{"formula": "LaYSbTe", "sg": "R3m", "xc": "MS1", "formation energy [eV/atom]": -1.46}
{"formula": "orthorhombic Tl3FBr2", "sg": "Immm", "xc": "DFT (LDA)", "formation energy [eV/atom]": -1.15}
{"formula": "monoclinic BeMg3SeTe2S", "sg": "Cm", "xc": "DFT (PBEsol)", "formation energy [eV/atom]": -0.82}
{"formula": "rhombohedral InScO2", "sg": "R-3m", "xc": "RPA@r2SCAN", "formation energy [eV/atom]": -1.86}
{"formula": "rhombohedral Sr2AsBr", "sg": "R-3m", "xc": "TPSS", "formation energy [eV/atom]": -1.69}
{"formula": "rhombohedral MgHgS2", "sg": "R-3m", "xc": "DFT (LDA)", "formation energy [eV/atom]": -0.89}
{"formula": "cubic ZrCu2Zn", "sg": "Fm-3m", "xc": "DFT (PBEsol)", "formation energy [eV/atom]": -0.25}
{"formula": "tetragonal KNaHgTe2", "sg": "I-4m2", "xc": "vdW-DF3-opt1", "formation energy [eV/atom]": -0.70}
{"formula": "tetragonal Ta3S2", "sg": "I4/mmm", "xc": "HSE06+D3(BJ)", "formation energy [eV/atom]": -0.88}
{"formula": "orthorhombic NbRh2", "sg": "Cmmm", "xc": "hybrid DFT (HSE06)", "formation energy [eV/atom]": -0.69}
{"formula": "tetragonal NbZn2Al3", "sg": "P4/mmm", "xc": "PET-OMAD-S (machine-learned potential)", "formation energy [eV/atom]": -0.07}
{"formula": "MgBeZn2O4", "sg": "I-42m", "xc": "DFT (r2SCAN)", "formation energy [eV/atom]": -2.27}
{"formula": "tetragonal VSn3", "sg": "I4/mmm", "xc": "SevenNet-0 (machine-learned potential)", "formation energy [eV/atom]": 0.27}
{"formula": "SrCaRuH6", "sg": "F-43m", "xc": "r2SCAN+D3(BJ)", "formation energy [eV/atom]": -0.72}
{"formula": "TaNbB4", "sg": "Pmmm", "case": "1 + 1 superlattice", "xc": "PET-MAD-S 1.6 (machine-learned potential)", "formation energy [eV/atom]": -0.74}
{"formula": "monoclinic Mg4SSe3", "sg": "Cm", "xc": "DFT (LDA)", "remark": "doubtful: it includes the strain energy of another functional's geometry", "formation energy [eV/atom]": -1.30}
{"formula": "tetragonal CaNiSiGe2", "sg": "I4mm", "xc": "AM05", "formation energy [eV/atom]": -0.49}
{"formula": "HfTiAuCu", "sg": "P4mm", "xc": "DFT (r2SCAN)", "formation energy [eV/atom]": -0.34}
{"formula": "monoclinic Mg2Cd2Zn2Te5Se", "sg": "C2", "xc": "PET-MAD-S 1.6 (machine-learned potential)", "formation energy [eV/atom]": -0.79}
{"formula": "monoclinic Hf2TaNbS4Se4", "sg": "C2/m", "xc": "r2SCAN+rVV10", "formation energy [eV/atom]": -1.36}
{"formula": "trigonal LiTlRuH6", "sg": "P312", "xc": "SCAN", "remark": "doubtful: it includes the strain energy of another functional's geometry", "formation energy [eV/atom]": -0.01}
{"formula": "orthorhombic Pt2GeSi", "sg": "Pmn2_1", "xc": "DFT (LDA)", "remark": "doubtful: it includes the strain energy of another functional's geometry", "formation energy [eV/atom]": -0.59}
{"formula": "tetragonal LaPtIn3", "sg": "I4mm", "xc": "DFT (r2SCAN)", "formation energy [eV/atom]": -0.74}
{"formula": "tetragonal SrGa2Te4", "sg": "I422", "xc": "DFT (PBEsol)", "formation energy [eV/atom]": -0.71}